| compound | space group | system | theory | remark | result |
|---|---|---|---|---|---|
| Ba1 Ra1 Se2 | R-3m | - | SOGGA | - | lowest optical phonon at the zone centre (negative if imaginary) 63.76 cm⁻¹ |
| Be2 Ge2 P3 Sb1 | C2 | - | DFT-HSE06 | - | theoretical smallest direct gap 1.411 eV; hole mass (harmonic mean over directions) 0.216 m_e; shear modulus (Hill average) 62.36 GPa; Young's modulus (Hill average) 149.3 GPa; Poisson's ratio (Hill average) 0.197; longitudinal speed of sound in a polycrystal 6.344 km/s |
| S1 Se3 Sn5 Te1 | R3m | under uniaxial strain of +1.5% in the [0001] direction, other dimensions fixed | DFT-HSE06 | doubtful: a control may not isolate what it is meant to, or may not be quite as described | theoretical band gap 0.4 eV |
| Lu10 N1 P1 | P2/m | - | DFT-PBEsol | - | bulk modulus 56 GPa |